At the r2SCAN+rVV10 level, a free-standing (101) film of 8 cation layers cut from polar orthorhombic (Pca21) HfO2 (polar axis c, with 1 HCl taken up on each face per 36 Å² cell) (remark: not checked against measurements; it may have no barrier to the lower form; only metastable) shows a layer-averaged bond length for cation layer 1 (layer 1 at the positive polar face) of 2.120 Å, a layer-averaged bond length for cation layer 2 (layer 1 at the positive polar face) of 2.113 Å, a layer-averaged bond length for cation layer 3 (layer 1 at the positive polar face) of 2.125 Å, a layer-averaged bond length for cation layer 4 (layer 1 at the positive polar face) of 2.118 Å, a layer-averaged bond length for cation layer 5 (layer 1 at the positive polar face) of 2.118 Å and a layer-averaged bond length for cation layer 6 (layer 1 at the positive polar face) of 2.121 Å.